Calculations on an O atom (neighbours Ga at 2.00 Å (which has 4 O), Zn at 2.08 Å (4 O), In at 2.09 Å (4 O), Zn at 2.14 Å (4 O); 3.72 Å from the defect) at interstitial H (charge -1; as H on metal; nearest metals Zn at 1.6 Å, Ga at 1.9 Å, Zn at 2.7 Å, Zn at 3.0 Å and Zn at 3.6 Å) in InGaZnO<sub>4</sub> (amorphous) with r2SCAN ΔSCF (remark: not checked against measurements; a learned potential made the glass; usually not the lowest form at this charge; without the cell's charged background, about 0.2 eV higher per unit of positive charge) yield a XPS chemical shift ΔE<sub>b</sub> of the O 1s level relative to its mean in the defect-free film of 0.38 eV.